Computed values

[r²SCANh] In15IrMo8O48 (space group Cmm2): cell volume per atom = 12.1 Å³/atom
[r²SCAN] BiAlWO6 (space group Pna21): magnetic moment per atom = 0.00 μB per atom
[r²SCAN] La4IrP2F2 (space group R-3m): cell volume per atom = 23.8 Å³/atom
[DD-r²SCANH with spin-orbit coupling] Ga2Al2GeSb2Te (space group C2): calculated VBM–CBM gap = 1.16 eV